DFT results

Calculations on Eu3O4Cl in I-4m2 with r2SCAN (remark: the magnetic order is undecided) yield a magnetic moment of 2.2 μB per atom. Calculations on SrPt3P in P4/nmm with r2SCAN yield a density of 12.68 g/cm³, an energy above competing phases of -31 meV/atom, a cohesive energy of 5.38 eV/atom and a states at Fermi level of 0.44 per eV per atom. Calculations on LaRhH in Cmcm with r2SCAN+rVV10 yield a volume of 18 Å³ per atom. With r2SCAN+rVV10, we obtain for Cs3AlTe3 in P21/c a density of 4.33 g/cm³, an energy above competing phases of -68 meV/atom and a cohesive energy of 3.12 eV/atom.